First-principles data

With r²SCAN+rVV10, we obtain for In2SiO5 (No. 15) a cell volume per atom of 12.4 Å3/atom.

Calculations on ScTaN (No. 129) with r²SCAN yield a cell volume per atom of 13.9 Å3/atom.

Calculations on Dy3SbO6 (No. 199) with r²SCAN yield a cell volume per atom of 15.1 Å3/atom.

With HSE06, we obtain for RbNb3Mo2O14 (No. 164) a cell volume per atom of 18.4 Å3/atom.

With r²SCAN+rVV10, we obtain for AlNbMoO6 (No. 65) a cell volume per atom of 10.5 Å3/atom.

With r²SCAN, we obtain for Pd2S (No. 164) a cell volume per atom of 15.7 Å3/atom.

With r²SCAN, we obtain for La3SbN (No. 62) a cell volume per atom of 27.4 Å3/atom.

With r²SCAN, we obtain for Ba2AgScO4 (No. 123) a cell volume per atom of 17.9 Å3/atom.